DFT results

[r²SCAN+rVV10] RuNiIr (space group I4mm): product of resistivity and electron mean free path in the ab plane = 4.233 10⁻¹⁶ Ω m², ρ × λ parallel to the c axis = 6.742 10⁻¹⁶ Ω m²